{"compound": "SnHgCuNaSe4", "space_group": "I-4, No. 82", "method": "HSE06", "E_f [eV per atom]": -0.53}
{"compound": "Al4CoPtRh2", "space_group": "R-3m, No. 166", "method": "HSE06", "DOS within ~0.2 eV of E_F [states/eV per atom]": 0.144, "spin polarisation of the electronic states near the Fermi level [%]": 25.81, "VRH shear modulus G [GPa]": 101.7, "E_Hill [GPa]": 259.3, "elastic stiffness c11 [GPa]": 338.8, "elastic stiffness c12 [GPa]": 125.5}
{"compound": "AlB4P5", "space_group": "R3m, No. 160", "method": "r2SCAN+SOC", "DOS within ~0.2 eV of E_F [states/eV per atom]": 0.057}
{"compound": "Cu4Ni", "space_group": "I4/m, No. 87", "system": "+2.4% isotropic strain within the (001) plane", "method": "HSE06", "DOS within ~0.2 eV of E_F [states/eV per atom]": 0.297, "strain energy [meV atom⁻¹]": 6.185, "mean in-plane normal stress in the tension-positive convention [GPa]": 3.001}